* triclinic C<sub>22</sub>H<sub>22</sub>Cl<sub>2</sub>S<sub>2</sub> in P-1: r²SCAN+rVV10 effective hole mass along a direction 2 degrees from the crystallographic b axis 2.0 m₀, m<sub>h</sub> at 26° to the (100) plane normal 6.3 m₀, hole mass along an axis tilted 7° from [10−1] 12 m₀
* monoclinic C<sub>18</sub>H<sub>18</sub>O<sub>4</sub>S<sub>2</sub> in C2: r²SCAN+rVV10 effective hole mass parallel to b 4.5 m₀, m<sub>h</sub> at 10° to the (100) plane normal 7.0 m₀, hole mass 10° off the c-axis 28 m₀
* rhombohedral Pb<sub>3</sub>K<sub>4</sub>O<sub>8</sub> in R-3m: DFT-r2SCAN m<sub>h</sub> (∥ ab) 4.2 m₀, m<sub>h</sub>* along c 13 m₀
* monoclinic CrCo<sub>3</sub>Li<sub>3</sub>O<sub>8</sub> in C2/m: r²SCAN+U hole effective mass along the a axis 3.3 m₀, effective hole mass parallel to b 4.8 m₀, hole effective mass perpendicular to the ab plane 8.6 m₀
* monoclinic HgMnSe<sub>2</sub>O<sub>8</sub> in C2/m: r²SCAN+U hole mass along an axis tilted 10° from [10−1] 1.8 m₀, hole mass along an axis tilted 19° from [101] 2.2 m₀, effective hole mass parallel to b 4.5 m₀
* orthorhombic InBiSr<sub>2</sub>S<sub>5</sub> in Cmc2<sub>1</sub>: r²SCAN+rVV10 hole effective mass along the a axis 0.57 m₀, m<sub>h</sub>* along c 0.69 m₀, effective hole mass parallel to b 1.7 m₀
* Ti3SnO7 in P21/m: DFT-r2SCAN effective hole mass parallel to b 1.3 m₀, hole effective mass along the a axis 5.5 m₀
* rhombohedral K<sub>2</sub>SnB<sub>2</sub>O<sub>6</sub> in R-3m: DFT-r2SCAN m<sub>h</sub> (∥ ab) 1.1 m₀, m<sub>h</sub>* along c 43 m₀
* monoclinic CuSO<sub>3</sub> in C2/m: r²SCAN+rVV10 m<sub>h</sub>* (4° from a) 1.4 m₀, effective hole mass parallel to b 3.4 m₀, hole eff. mass (4° from ab-plane normal) 28 m₀
* tetragonal BaN<sub>2</sub>H<sub>4</sub> in I4<sub>1</sub>/amd: DFT-r2SCAN m<sub>h</sub> (∥ ab) 0.78 m₀, m<sub>h</sub>* along c 20 m₀
* monoclinic SrBa<sub>2</sub>Ge<sub>12</sub>O<sub>27</sub> in C2: DFT-r2SCAN m<sub>h</sub>* along c 1.9 m₀
* hexagonal TlSbO<sub>3</sub> in P6<sub>3</sub>22: r²SCAN+rVV10 m<sub>h</sub> (∥ ab) 0.96 m₀, m<sub>h</sub>* along c 0.66 m₀